| formula | case | method | remark | result |
|---|---|---|---|---|
| non-crystalline Si3N4 with 4.3 surface NH2 and 4.3 surface NH per square nanometer | MoCl5 adsorbed on a full inhibitor layer of methanesulfonic acid (bound by MeSO3H + NH2* → CH3SO3* + NH3; 3.4 per nm²), slab cell with a surface area of 1.16 nm² | r2SCAN+rVV10 | one patch of a glass that a learned potential made; the slab has a lower form | closest approach of the molecule's Mo to any inhibitor O atom 2.23 angstrom; Mo height of the precursor above the pristine layer's top heavy atom 1.4 angstrom; net Bader charge of the adsorbed molecule -0.08 e |
| amorphous TiO2 surface bearing 4.1 OH groups per nm² | MoCl5 adsorbed on a full inhibitor layer of acetic acid (bound by AcOH + OH* → C2H3O2* + H2O; 4.1 per nm²), slab cell with a surface area of 1.46 nm² | r2SCAN+rVV10 | one patch of a glass that a learned potential made | closest approach of the molecule's Mo to any inhibitor O atom 2.15 angstrom; Mo height of the precursor above the pristine layer's top heavy atom 1.6 angstrom; net Bader charge of the adsorbed molecule -0.11 e |
| amorphous Al2O3 surface bearing 7.2 OH groups per nm² | MoCl5 adsorbed on a full inhibitor layer of CF3COOH (bound by CF3COOH + OH* → C2O2F3* + H2O; 3.6 per nm²), slab cell with a surface area of 1.11 nm² | r2SCAN+rVV10 | one patch of a glass that a learned potential made; the slab has a lower form | closest approach of the molecule's Mo to any inhibitor O atom 2.11 angstrom; nearest-neighbour distance from the molecule's Cl to surface Al 2.34 angstrom; Mo height of the precursor above the pristine layer's top heavy atom -0.6 angstrom; net Bader charge of the adsorbed molecule -0.03 e |
| clean Mo(110) surface | MoO2Cl2 adsorbed on a full inhibitor layer of HCOOH (bound by HCOOH → CHO2* + ½ H2; 7.2 per nm²), less one molecule per cell,, slab cell with a surface area of 1.54 nm² | r2SCAN+rVV10 | - | closest approach of the molecule's Mo to any inhibitor O atom 2.27 angstrom; nearest-neighbour distance from the molecule's O to surface Mo 1.90 angstrom; Mo height of the precursor above the pristine layer's top heavy atom 0.9 angstrom; net Bader charge of the adsorbed molecule -0.62 e |
| bare Ru(0001) | MoO2Cl2 adsorbed on a full inhibitor layer of butylphosphonic acid (bound by BuPO3H2 → PC4H10O3* + ½ H2; 5.7 per nm²), less one molecule per cell,, 1.57 nm² cell | r2SCAN+rVV10 | the reference layer relaxed to a lower form | closest approach of the molecule's Mo to any inhibitor O atom 2.21 angstrom; nearest-neighbour distance from the molecule's O to surface Ru 1.98 angstrom; Mo height of the precursor above the pristine layer's top heavy atom -5.9 angstrom; net Bader charge of the adsorbed molecule -0.72 e |